First-principles data

At the r²SCAN level, Ga2PAs [C2/m] (remark: without LO-TO splitting) shows a highest optical phonon frequency at Γ of 452 cm⁻¹.

According to SevenNet-l3i5 (machine-learned potential), Cs2AuI [P4/mmm] (remark: without LO-TO splitting) has a highest optical phonon frequency at Γ of 62 cm⁻¹.

At the r²SCAN level, MgHg4S3Te2 [R3m] (remark: without LO-TO splitting) shows a highest optical phonon frequency at Γ of 282 cm⁻¹.

According to r²SCAN, Al4PAs3 [Pmm2] (uniaxially strained by -4.5% along [001]) (remark: without LO-TO splitting) has a highest optical phonon frequency at Γ of 428 cm⁻¹.